Hf2Cu3Ga intermetallic (Fmmm, orthorhombic), neutral missing Ga atom, 36-atom cell, from the pure elements by PBEsol => E_f 2.3 eV
TaNbRu4Co2 (P4/mmm), neutral Co-on-Ru antisite, 32-atom cell, from the pure elements by PBEsol => E_f 0.0 eV
titanium tantalum germanide (Ti2Ta3Ge3) (P63/mcm, hexagonal), neutral missing Ti atom, 32-atom cell, from the pure elements by PBEsol => E_f 2.1 eV
Sc3InHf2N6 (Pm), neutral Sc-on-Hf antisite (site 1 of 2), 24-atom cell, from the pure elements by r2SCAN (remark: doubtful) => E_f -0.7 eV
Ga3InPAs3 (R3m, rhombohedral), neutral missing Ga atom (site 2 of 3), 32-atom cell, from the pure elements by PBEsol => E_f 3.5 eV
VSb2Se4 (C2/m), neutral V vacancy (site 2 of 2), 28-atom cell, from the pure elements by r2SCAN+rVV10 => E_f 1.9 eV
Pd5Bi2 (P-1), neutral Pd interstitial, 28-atom cell, Bi-rich by r2SCAN => E_f 1.1 eV
Al4In4PAs7 (R3m, rhombohedral), neutral missing In atom (site 1 of 4), 48-atom cell, from the pure elements by LDA (remark: doubtful: it includes the strain energy of another functional's geometry) => E_f 3.5 eV
Ba3Sc2WO9 (P-3m1), neutral H interstitial, 30-atom cell, from the pure elements by WC (remark: doubtful: it includes the strain energy of another functional's geometry) => E_f 1.0 eV
ZrVRh6 intermetallic (P4/mmm, tetragonal), neutral Rh-on-vanadium antisite, 32-atom cell, from the pure elements by HSE06 (remark: doubtful: it includes the strain energy of another functional's geometry) => E_f 2.7 eV
AgAl (C2/m), neutral Al vacancy (next to 4 Ag and 8 Al), 24-atom cell, Ag-rich by HSE06 (remark: doubtful: it includes the strain energy of another functional's geometry) => E_f 0.8 eV
tantalum ruthenium silicide (TaRuSi) (Pnma, orthorhombic), neutral missing Ta atom, 24-atom cell, from the pure elements by r2SCAN => E_f 3.5 eV